Simulation summary

[rev-vdW-DF2//r2SCAN+rVV10] amorphous Al2O3 with 7.2 OH/nm², WCl5 adsorbed, cell footprint 1.11 nm² (remark: not checked against measurements; includes a surface proton's move; one patch of a glass that a learned potential made; the adsorbed molecule has a nearly broken bond; the slab has a lower form): non-dissociative adsorption energy (negative if bound) = -1.96 eV
[r2SCAN+rVV10] (101) surface of α-cristobalite SiO2 with an areal chlorine density of 4.9 nm⁻², (dimethylamino)trimethylsilane adsorbed, cell footprint 1.63 nm² (remark: not checked against measurements): non-dissociative adsorption energy (negative if bound) = -0.41 eV
[optB88-vdW//r2SCAN+rVV10] bare tungsten(110), SiH3(NSi2H6) adsorbed on a full inhibitor layer of (dimethylamino)trimethylsilane (bound by SiMe3(NMe2) → SiC5H14N* + ½ H2; 2.0 per nm²), cell footprint 1.48 nm² (remark: not checked against measurements; the inhibitors move aside, over an unknown barrier): non-dissociative adsorption energy (negative if bound) = -2.39 eV
[r2SCAN+rVV10] clean (100)-oriented TiN surface, pentakis(dimethylamido)tantalum adsorbed, cell footprint 1.16 nm² (remark: not checked against measurements; crowded by its periodic images): non-dissociative adsorption energy (negative if bound) = -1.99 eV
[optB88-vdW//r2SCAN+rVV10] bare molybdenum(110), Mo(CO)6 adsorbed on a full inhibitor layer of ethanol (bound by EtOH → C2H5O* + ½ H2; 5.9 per nm²), less one molecule per cell,, cell footprint 1.54 nm² (remark: not checked against measurements; the adsorbed molecule has taken so much charge that it has all but reacted; the inhibitors move aside, over an unknown barrier; the reference layer relaxed to a lower form): non-dissociative adsorption energy (negative if bound) = -2.77 eV
[r2SCAN+rVV10] w-CoO(0001) with a bridging OH density of 5.7 × 10¹⁴ cm⁻² (Co native oxide model), HfCl4 adsorbed on a full inhibitor layer of acetylacetone (enol) (bound by Hacac + OH* → C5H7O2* + H2O; 2.8 per nm²), cell footprint 1.40 nm² (remark: not checked against measurements; includes a rearrangement of the surface): non-dissociative adsorption energy (negative if bound) = -2.24 eV
[RPBE//r2SCAN+rVV10] bare copper(111), H2O adsorbed on a full inhibitor layer of HCOOH (bound by HCOOH → CHO2* + ½ H2; 6.7 per nm²), cell footprint 1.48 nm² (remark: r2SCAN+rVV10 missed its lab check on layers' densities and losses; includes a rearrangement of the surface): non-dissociative adsorption energy (negative if bound) = 0.22 eV
[HSE06-D3(BJ)//r2SCAN+rVV10] amorphous HfO2 with 6.7 OH/nm², MoO2Cl2 adsorbed on a full inhibitor layer of acetylacetone (enol) (bound by Hacac + OH* → C5H7O2* + H2O; 3.3 per nm²), less one molecule per cell,, cell footprint 1.19 nm² (remark: not checked against measurements; includes a rearrangement of the surface; one patch of a glass that a learned potential made): non-dissociative adsorption energy (negative if bound) = -1.42 eV
[r2SCAN+rVV10] bare ruthenium(0001), (2,4-dimethylpentadienyl)(ethylcyclopentadienyl)ruthenium adsorbed on a full inhibitor layer of acetylacetone (enol) (bound by Hacac → C5H7O2* + ½ H2; 2.5 per nm²), less one molecule per cell,, cell footprint 1.57 nm² (remark: not checked against measurements): non-dissociative adsorption energy (negative if bound) = -1.09 eV
[HSE06-D3(BJ)//r2SCAN+rVV10] a-Si3N4 with 4.3 F/nm² and 4.3 NH/nm², (cyclopentadienyl)tris(dimethylamido)hafnium adsorbed, cell footprint 1.16 nm² (remark: not checked against measurements; one patch of a glass that a learned potential made; the adsorbed molecule has a nearly broken bond; the slab has a lower form): non-dissociative adsorption energy (negative if bound) = -1.22 eV
[rev-vdW-DF2//r2SCAN+rVV10] amorphous TiO2 with 4.1 OH per nm², tricarbonyl(trimethylenemethane)ruthenium adsorbed on a full inhibitor layer of acetic acid (bound by AcOH + OH* → C2H3O2* + H2O; 4.1 per nm²), 1.46 nm² cell (remark: not checked against measurements; one patch of a glass that a learned potential made): non-dissociative adsorption energy (negative if bound) = -0.68 eV
[r2SCAN+rVV10] bare cobalt(0001), tetrakis(dimethylamido)hafnium adsorbed on a full inhibitor layer of aniline (bound by aniline → C6H6N* + ½ H2; 2.0 per nm²), cell footprint 1.47 nm² (remark: not checked against measurements; the inhibitors move aside, over an unknown barrier): non-dissociative adsorption energy (negative if bound) = -0.87 eV
[rev-vdW-DF2//r2SCAN+rVV10] bare platinum(111), 3-hexyne adsorbed, cell footprint 1.07 nm² (remark: this method missed its lab check on desorption; its electronic state is in doubt): non-dissociative adsorption energy (negative if bound) = -2.85 eV
[HSE06-D3(BJ)//r2SCAN+rVV10] amorphous Ta2O5 with 4.7 OH per nm², HfCl4 adsorbed on a full inhibitor layer of ethanol (bound by EtOH + OH* → C2H5O* + H2O; 4.7 per nm²), 1.27 nm² cell (remark: not checked against measurements; one patch of a glass that a learned potential made; the slab has a lower form): non-dissociative adsorption energy (negative if bound) = -0.57 eV
[r2SCAN+rVV10] Cu2O(100) with 5.6 bridging OH per 100 Å² (model for the native oxide on copper), ethanol adsorbed, cell footprint 1.43 nm² (remark: not checked against measurements): non-dissociative adsorption energy (negative if bound) = -0.78 eV
[optB88-vdW//r2SCAN+rVV10] AlN(0001) with θ(NH2) = 0.75 and θ(NH3) = 0.25 per top-layer Al atom, Mo(CO)6 adsorbed, cell footprint 1.00 nm² (remark: not checked against measurements; the polar slab has an unscreened field): non-dissociative adsorption energy (negative if bound) = -0.53 eV